Simulation summary

crystal	symmetry	measured	functional	remark	enthalpy of formation [eV atom⁻¹]
Pt3S4Se2	P3m1, No. 156	-	r2SCAN	doubtful: it includes the strain energy of another functional's geometry	-0.45
Al3Ti6C2N	Cm, No. 8	-	r2SCAN+D3(BJ)	-	-0.98
GaLaSe2	R-3m, No. 166	-	LDA	-	-1.24
ZrWS4	P2/m	-	r2SCAN+D3(BJ)	-	-1.19
stannite SnCdAg2S4	-	SnCdAg2S4 (phase not stated): formation enthalpy -383.3 kJ/mol (298 K)	SevenNet-0+D3(BJ) (machine-learned potential)	-	-0.40
W3TaCN3	Pmm2, No. 25	-	HSE06	-	-0.43
PbAl4	I4/m, No. 87	-	HSE06	-	0.24
TiNbS3Te	P3m1, No. 156	-	MS-B86bl	doubtful: it includes the strain energy of another functional's geometry	-0.91
NbHfN2	Pmma, No. 51	-	r2SCAN	-	-1.55
Sn2AgMgSr	I-4m2, No. 119	-	SevenNet-l3i5 (machine-learned potential)	-	-0.42
CoCaS2O8	C2/m, No. 12	-	r2SCAN	-	-1.89
Al3AgFeMn	I4/mmm, No. 139	-	PBEsol	-	-0.23